Simulation summary

gadolinium ruthenium phosphide GdRu2P2 [I4/mmm, no. 139]; r²SCAN; avg. Bader vol. (Gd): 16.1 Å3; avg. Bader vol. (Ru): 15.9 Å3; avg. Bader vol. (P): 15.4 Å3
Na10CaSn12 intermetallic [I-43m, no. 217]; r²SCAN; formation energy: -0.33 eV/atom
BaCa4Au2 intermetallic [P2_1/m, no. 11]; r²SCAN; DOS(E_F): 0.87 per eV per atom
MnCuZn4 [P4/mmm]; r²SCAN; Fermi-level DOS projected onto Mn 3d orbitals (per eV per Mn atom): 0.66; Fermi-level DOS projected onto Cu 3d orbitals (per eV per Cu atom): 0.056; Fermi-level DOS projected onto Zn 3d orbitals (per eV per Zn atom): 0.007
calcium europium telluride CaEuTe2 [R-3m, no. 166]; r2SCAN+rVV10; magnetization M: 1.75 μB per atom
terbium iridium boride TbIr3B2 [P6/mmm, no. 191]; r²SCAN; imaginary dielectric function ε_2 (interband only) at 3 eV: 19; imaginary dielectric function ε_2 (interband only) at 5 eV: 11
KSmSiSe4 [P2_1, no. 4]; r2SCAN+rVV10; energy separation between the two highest valence bands: 0.03 eV
HfPdPt2 intermetallic [P4/mmm, no. 123]; r²SCAN; C11: 347 GPa; C12: 169 GPa; C13: 178 GPa; C33: 352 GPa; C44: 132 GPa; C66: 126 GPa